Calculated properties

Compound  Symmetry  Functional  Result
GaS3Y  Ama2  r²SCAN+rVV10  ρ_calc 3.34 g/cc; formation energy ΔEcp relative to the most competing phases 63 meV/atom; energy of cohesion 4.89 eV per atom
Mg2Ru3Ta2  I4/mmm  DFT-r2SCAN  ρ_calc 10.33 g/cc; formation energy ΔEcp relative to the most competing phases -12 meV/atom; energy of cohesion 5.88 eV per atom; electronic density of states at the Fermi level N(EF) 0.09 per eV per atom
ScTe2Tl  R-3m  r²SCAN+rVV10  ρ_calc 6.70 g/cc; formation energy ΔEcp relative to the most competing phases -50 meV/atom; energy of cohesion 3.95 eV per atom
Nb31S4Se4  C2/m  DFT-r2SCAN  ρ_calc 7.62 g/cc; formation energy ΔEcp relative to the most competing phases 17 meV/atom; energy of cohesion 6.10 eV per atom; electronic density of states at the Fermi level N(EF) 0.73 per eV per atom